Computed values

Crystal & Symmetry & Functional & Formation energy [eV per atom] \\
\hline
InNTa & #147 & r2SCAN & -0.77 \\
Sb$_3$Sr$_3$V & #14 & r2SCAN & -0.93 \\
MnO$_6$SSr & #2 & r2SCAN+U & -2.22 \\
α-mercury & #166 & r2SCAN+rVV10 & 0.00 \\
ScInHfS5 & P-1 & r2SCAN+rVV10 & -1.57 \\
InNiO$_3$ & #146 & HSE06 & -1.27 \\
B$_2$BeC$_2$ & #9 & r2SCAN & -0.14 \\
MgZrSe3 & P21/m & r2SCAN+rVV10 & -1.50 \\
BiO$_6$OsTc & #163 & r2SCAN & -1.34 \\
MnTe$_3$Y & #129 & r2SCAN+rVV10 & -1.04 \\
hexagonal cesium nickel fluoride & - & r2SCAN & -2.59 \\
Ba$_4$Ni$_5$O$_{20}$Ti$_4$ & #156 & r2SCAN+U & -2.41 \\
AsCrSe$_4$Zr$_2$ & #156 & r2SCAN+rVV10 & -1.25 \\
CoMnRhSb & #216 & r2SCAN & -0.33 \\
HfTa2O7 & P212121 & r2SCAN+rVV10 & -3.35 \\
Ag$_2$Ba$_2$Te$_5$W & #166 & r2SCAN & -0.66 \\